DFT results

We ran r2SCAN on the lead cadmium osmium oxide Pb2CdOsO6 in P21/c and found that its states at the Fermi level is 0.19 per eV per atom.
When the lutetium iron phosphide LuFe5P3 in Pnma is calculated with r2SCAN, the magnetic moment is 0.00 μB/atom.
When YAg2Al3 intermetallic in P6/mmm is calculated with r2SCAN, the nearest neighbours (Ag–Al) is 2.68 Å and the nearest neighbours (Y–Ag) is 3.15 Å.
We ran r²SCAN+U on orthorhombic GdFeO3 and found that its electrons per atom (filled shells, O 2p) is 5.0 and its band centre from the valence band top (filled shells, O 2p) is -2.47 eV.
We ran r²SCAN+rVV10 on Rb2AuSbS4 in Pbcm and found that its electron mass (along c) is 0.30 m_e, its electron mass (along b) is 1.1 m_e and its electron mass (along a) is 1.6 m_e.
We ran r2SCAN on La2Pd3GaSn4 intermetallic in P-4m2 and found that its interband ε2 (0.5 eV) is 52, its interband ε2 (0.75 eV) is 25, its interband ε2 (1 eV) is 22, its interband ε2 (1.25 eV) is 20, its interband ε2 (1.5 eV) is 20 and its interband ε2 (2 eV) is 18.
When the yttrium zinc nitride Y4ZnN3 in P63/mmc is calculated with r2SCAN (remark: metallic, and in good metals electrons carry most of the heat), the bulk over shear modulus is 1.67, the longitudinal sound speed is 5.95 km/s, the transverse sound speed is 3.43 km/s, the mean sound speed is 3.81 km/s, the Debye temperature is 440 K and the minimum lattice thermal conductivity is 1.1 W/(m K).
When the sodium chromium uranium selenide Na2Cr2USe6 in C2/m is calculated with r2SCAN, the nearest neighbours (Cr–Se) is 2.57 Å, the nearest neighbours (U–Se) is 2.80 Å and the nearest neighbours (Na–Se) is 2.93 Å.
When CsHI in Immm is calculated with r²SCAN + SOC, the r2SCAN gap with the coupling is 4.39 eV.
When the nickel aluminum arsenide Ni7AlAs2 in I4/mmm is calculated with r2SCAN, the electrons per atom (filled shells, As 4p) is 3.9 and the band centre from the Fermi level (filled shells, As 4p) is -5.22 eV.
When the magnesium nickel iridium boride MgNi2IrB in P4/mmm is calculated with r2SCAN, the plasma frequency is 1.49 eV, the rms Fermi velocity is 3.27 ×10⁵ m/s, the resistivity times mean free path is 80.3 ×10⁻¹⁶ Ω m², the lowest plasma frequency is 1.48 eV, the highest plasma frequency is 1.50 eV and the resistivity times mean free path along best axis is 71.9 ×10⁻¹⁶ Ω m².
We ran r2SCAN on Ca2AmSbO6 in Pc and found that its electron effective mass is 10.00 m_e.
When the calcium indium bromide Ca3In5Br12 in P-62m is calculated with r²SCAN+rVV10, the states at the Fermi level per eV per atom of its element (Ca 3d) is 0.024, the states at the Fermi level per eV per atom of its element (In 5s) is 0.39, the states at the Fermi level per eV per atom of its element (In 5p) is 0.027 and the states at the Fermi level per eV per atom of its element (Br 4p) is 0.13.
When Cs3Sr2I2Cl5 in I4/mmm is calculated with HSE06, the computed least direct gap is 5.26 eV, the computed band gap with spin-orbit coupling is 4.94 eV and the computed least direct gap with spin-orbit coupling is 4.94 eV.
When the gallium chromium sulfide GaCr4S8 in F-43m is calculated with r2SCAN, the magnetisation is 0.53 T and the spin polarisation at Fermi level is 100 %.
We ran r2SCAN on BaSmTcN4 in P21/m and found that its volume is 17.8 Å³/atom.